Calculated properties

We ran HSE06 on Sc on Mg's site next to a vacancy of Mg in MgO [Fm-3m] (charge +1, spin 1, about C2v symmetry, nucleus: O with 6 Mg at 2.06 to 2.13 Å, 2.94 Å from the atom with the most spin, mean of 2 alike) (remark: HSE06, which gave the structure, may spread the hole too far) and found that its principal component of A(¹⁷O) with the smallest absolute value is 1.58 MHz, its intermediate-magnitude principal value of the ¹⁷O hyperfine tensor is 1.66 MHz, its ¹⁷O principal hyperfine coupling constant (largest in magnitude) is -5.67 MHz and its A_iso^core(¹⁷O) is 1.93 MHz.
When a magnesium–gallium defect pair (Mg(Al)–Ga(Al)) in theta-Al2O3 (charge 0, spin 1/2, on the Al site with 4 O at a mean 1.77 Å and the Al site with 6 O at a mean 1.93 Å, about C1 symmetry, nucleus: O with 2 Al at 1.72 to 1.73 Å and 1 Mg at 1.96 Å, 2.87 Å from the atom with the most spin) is calculated with HSE06 (remark: HSE06, which gave the structure, may spread the hole too far), the principal component of A(¹⁷O) with the smallest absolute value is 0.77 MHz, the intermediate-magnitude principal value of the ¹⁷O hyperfine tensor is 0.87 MHz, the ¹⁷O principal hyperfine coupling constant (largest in magnitude) is -16.6 MHz and the A_iso^core(¹⁷O) is 4.60 MHz.
When Si on Hf's site next to Si on Hf's site in HfSiO4 [I41/amd] (charge +3, spin 3/2, about C1 symmetry, nucleus: O with 1 Si at 1.71 Å and 1 Hf at 2.33 Å, 3.05 Å from the atom with the most spin) is calculated with HSE06, the principal component of A(¹⁷O) with the smallest absolute value is 23.8 MHz, the intermediate-magnitude principal value of the ¹⁷O hyperfine tensor is 27.1 MHz, the ¹⁷O principal hyperfine coupling constant (largest in magnitude) is -103 MHz and the A_iso^core(¹⁷O) is 37.1 MHz.
We ran HSE06 on a barium atom occupying a hafnium lattice site (Ba(Hf)) in baddeleyite-type HfO2 (charge -1, spin 1/2, about C1 symmetry, nucleus: O with 1 O at 2.04 Å and 4 Hf at 2.12 to 2.75 Å, with the most spin) (remark: this charge is never the stable one) and found that its principal component of A(¹⁷O) with the smallest absolute value is 0.47 MHz, its intermediate-magnitude principal value of the ¹⁷O hyperfine tensor is 2.16 MHz, its ¹⁷O principal hyperfine coupling constant (largest in magnitude) is -257 MHz and its A_iso^core(¹⁷O) is 74.1 MHz.
We ran HSE06 on a tungsten–gallium defect pair (W(Hf)–Ga(Hf)) in ordered Hf0.5Zr0.5O2 [No. 7] (polar orthorhombic phase, Hf and Zr in alternate (001) planes, charge -2, spin 3/2, about C1 symmetry, nucleus: O with 1 Ga at 1.93 Å, 1 W at 2.10 Å and 1 Zr at 2.13 Å, 2.1 Å from the atom with the most spin) and found that its principal component of A(¹⁷O) with the smallest absolute value is -0.17 MHz, its intermediate-magnitude principal value of the ¹⁷O hyperfine tensor is -4.01 MHz, its ¹⁷O principal hyperfine coupling constant (largest in magnitude) is 4.27 MHz and its A_iso^core(¹⁷O) is 1.74 MHz.
We ran HSE06 on a hydrogen–silicon defect pair (H(i)–Si(Zr)) in baddeleyite (ZrO2) (charge 0, spin 1/2, about C1 symmetry, nucleus: O with 1 Si at 1.66 Å and 2 Zr at 2.15 to 2.20 Å, 1.66 Å from the atom with the most spin) (remark: this charge is never the stable one) and found that its principal component of A(¹⁷O) with the smallest absolute value is -42.6 MHz, its intermediate-magnitude principal value of the ¹⁷O hyperfine tensor is -43.4 MHz, its ¹⁷O principal hyperfine coupling constant (largest in magnitude) is -82.1 MHz and its A_iso^core(¹⁷O) is 9.88 MHz.